Calculated properties

transition-state theory on r²SCAN+rVV10 gives tetrakis(tert-butoxo)hafnium adsorbed on a full inhibitor layer of acetylacetone (enol) (bound by Hacac + OH* → C5H7O2* + H2O; 3.3 per nm²) on a-HfO₂ with an OH site density of 6.7 sites/nm² (1.19 nm² cell, gas at 10 Pa) (remark: not checked against measurements; crowded by its periodic images; one patch of a glass that a learned potential made; with estimated vibrations) a log10 of the fractional coverage of physisorbed or chemisorbed intact molecules in equilibrium with the gas at 250 °C, not counting reactions of -8.1.
transition-state theory on optB88-vdW//r²SCAN+rVV10 predicts that RuO4 adsorbed on a full inhibitor layer of methanesulfonic acid (bound by MeSO3H → CH3SO3* + ½ H2; 5.7 per nm²), less one molecule per cell, on bare Ru(0001) (1.57 nm² cell, gas at 10 Pa) (remark: not checked against measurements; its electronic state is in doubt; with estimated vibrations) has a log10 of the fractional coverage of physisorbed or chemisorbed intact molecules in equilibrium with the gas at 250 °C, not counting reactions of 0.0.
transition-state theory on r²SCAN+rVV10 gives HfCl4 adsorbed on a full inhibitor layer of 1,2,4-triazole (bound by triazole + OH* → C2H2N3* + H2O; 3.4 per nm²) on a-SiO₂ with an OH site density of 4.1 sites/nm² (1.45 nm² cell, gas at 10 Pa) (remark: not checked against measurements; one patch of a glass that a learned potential made; the slab has a lower form; with estimated vibrations) a log10 of the fractional coverage of physisorbed or chemisorbed intact molecules in equilibrium with the gas at 250 °C, not counting reactions of 0.0.
transition-state theory on optB88-vdW//r²SCAN+rVV10 gives tetrakis(dimethylamido)hafnium adsorbed on a full inhibitor layer of hexafluoroacetylacetone (enol) (bound by Hhfac → C5HO2F6* + ½ H2; 2.7 per nm²), less one molecule per cell, on Cu(111) (clean surface) (1.48 nm² cell, gas at 10 Pa) (remark: not checked against measurements; the inhibitors move aside, over an unknown barrier; with estimated vibrations) a log10 of the fractional coverage of physisorbed or chemisorbed intact molecules in equilibrium with the gas at 250 °C, not counting reactions of -3.4.
transition-state theory on r²SCAN+rVV10 predicts that bis(dimethylamino)dimethylsilane adsorbed on amorphous Si3N4 with 4.3 NH2 and 4.3 NH per nm² (1.16 nm² cell, gas at 10 Pa) (remark: not checked against measurements; one patch of a glass that a learned potential made; the slab has a lower form) has a log10 of the fractional coverage of physisorbed or chemisorbed intact molecules in equilibrium with the gas at 250 °C, not counting reactions of -7.8.
transition-state theory on rev-vdW-DF2//r²SCAN+rVV10 predicts that dicarbonyl(methylcyclopentadienyl)(nitrosyl)molybdenum adsorbed on a full inhibitor layer of aniline (bound by aniline → C6H6N* + ½ H2; 2.0 per nm²), less one molecule per cell, on W(110) (clean surface) (1.48 nm² cell, gas at 10 Pa) (remark: not checked against measurements; the adsorbed molecule has taken so much charge that it has all but reacted; with estimated vibrations) has a log10 of the fractional coverage of physisorbed or chemisorbed intact molecules in equilibrium with the gas at 250 °C, not counting reactions of 0.0.
transition-state theory on rev-vdW-DF2//r²SCAN+rVV10 gives 3-hexyne adsorbed on bare TiN(100) surface (1.16 nm² cell, gas at 10 Pa) (remark: not checked against measurements) a log10 of the fractional coverage of physisorbed or chemisorbed intact molecules in equilibrium with the gas at 250 °C, not counting reactions of -6.7.
transition-state theory on optB88-vdW//r²SCAN+rVV10 predicts that trichloro(propyl)silane adsorbed on a-Al₂O₃ with an OH site density of 7.2 sites/nm² (1.11 nm² cell, gas at 10 Pa) (remark: not checked against measurements; includes a surface proton's move; one patch of a glass that a learned potential made; the slab has a lower form) has a log10 of the fractional coverage of physisorbed or chemisorbed intact molecules in equilibrium with the gas at 250 °C, not counting reactions of -7.0.